DFT results

Task: estimate the TM result for orthorhombic intermetallic Ti₃Mo₃Al₂ (Pmm2).
Answer: theoretical band gap 0.00 eV

Task: estimate the PBEsol result for hexagonal intermetallic RuPd₅ (P6̄2m) (remark: without LO-TO splitting).
Answer: top optical phonon 230 cm⁻¹

Q: What does PBEsol give for tetragonal intermetallic Sc₂AuIn (P4/mmm) (at 1 GPa)?
A: The volume is 20.1 Å³ per atom.

Q: What does PBEsol give for Mn5Fe (P-62m)?
A: The density of states within about 0.2 eV of the Fermi level is 1.235 states/eV per atom.

Task: estimate the HLE16 result for orthorhombic ordered Hg₀.₅Zn₀.₅S (Pna2₁).
Answer: hole mass (harmonic mean over directions) 0.541 m_e

Task: estimate the PET-OMAD-S (machine-learned potential) result for ScMo2B4 (Immm).
Answer: lowest optical phonon at the zone centre (negative if imaginary) 156.8 cm⁻¹

Q: What does HSE06 give for trigonal tungsten titanium nitride (W₅TiN₆) (P3m1)?
A: The theoretical band gap is 0.00 eV.

Task: estimate the PBEsol result for orthorhombic gold tin antimonide (AuSnSb₂) (Cmmm) (at 2 GPa).
Answer: longest distance from Au to its first shell of neighbours 2.919 Å and change in volume -2.614 %